compound; case; method; remark; projectile's kinetic energy 27.7 fs into the simulation [eV]; projectile's kinetic energy 32.4 fs into the simulation [eV]; projectile's kinetic energy 49.6 fs into the simulation [eV]; projectile's kinetic energy 53.8 fs into the simulation [eV]; projectile's kinetic energy 90.7 fs into the simulation [eV]; projectile's kinetic energy 127.4 fs into the simulation [eV]
rearranged form of amorphous SiO2 with F; one impact of a neutral 50 eV Ar atom, incident at 30° from the normal, on a line that passes 1.22 Å from F at the top and 0.88 Å from O 3.1 Å below the top, slab at 0 K, depths below the host's highest atom, negative above it; r²SCAN molecular dynamics; "one trajectory, not a mean; a learned potential made the glass"; 39.74; 39.84; 19.79; 16.89; 12.66; 4.67